First-principles data

When BaSc2Si3O10 (space group P21/m) is calculated with DFT-r2SCAN, the calculated density is 3.93 g/cm3, the energy relative to competing phases is -6 meV per atom and the cohesive energy (E_coh) is 6.67 eV/atom.
We ran DFT-r2SCAN on the (20-21) surface of Sc3Tc (space group P63/mmc) and found that its surface energy σ is 1.16 J m-2.
We ran DFT-r2SCAN on the monoclinic HgCd₂S₃(010) surface (space group Cc) and found that its ionization potential is 6.15 eV.
When perovskite CaSnO₃ is calculated with DFT-r2SCAN, the ion-clamped dielectric constant is 3.94, the lowest optical phonon frequency at Γ is 103 cm-1 and the maximum phonon frequency ω_max at Γ (with NAC) is 726 cm-1.
We ran DFT-r2SCAN on orthorhombic MgPd₆Ga (space group Cmmm) and found that its bandwidth of hyperbolic dispersion is 0.00 eV, its C* value in CIELAB colour space is 5, its L* is 82, its CIELAB red–green component is 0.00, its b* value is 5 and its lowest principal plasma energy is 3.82 eV.
We ran the Bethe-Salpeter equation for an X-ray absorption spectrum (on r²SCAN's bands) on trigonal Rb₂Al₂Sb₂O₇ (space group P-3m1) (remark: at one of O's 2 sites) and found that its X-ray absorption cross section at the first maximum of the oxygen K edge from the Bethe–Salpeter equation is 1.82 Mb.
When huntite-type ErAl₃(BO₃)₄ is calculated with DFT-r2SCAN (remark: 4f moments left out), the magnetic moment is 0.00 μB/atom.
We ran DFT-r2SCAN on triclinic Ca₂ZrTiGe₂O₁₀ (space group P-1) and found that its bulk modulus is 118 GPa.